DFT results

crystal; case; method; remark; result; observed
face-centered cubic Ru; -; GGA-PBEsol; -; "density of states within about 0.2 eV of the Fermi level 1.045 states/eV per atom; mean Fermi velocity 6.956 10⁵ m/s; shear modulus (Hill average) 208.4 GPa; Young's modulus (Hill average) 520.3 GPa; elastic constant C11 527.6 GPa; elastic constant C12 253.4 GPa"; Ru (hcp, P63/mmc): shear modulus = 173 GPa (298 K, annealed), Young's modulus = 414 GPa (293 K, static)
ZrPtSe2Te2; 2D slab; r²SCAN; doubtful; electron affinity 4.45 eV; -